DFT results

Task: estimate the r2SCAN meta-GGA result for Pd1 Ru1 Zr2 in P4/mmm.
Answer: width of hyperbolic range 0.00 eV and mean interband ε2 from 800 to 2500 nm 32

Q: What does r2SCAN meta-GGA give for Y5Cu2Au3Al15 in I4mm?
A: The width of hyperbolic range is 0.00 eV and the mean interband ε2 from 800 to 2500 nm is 36.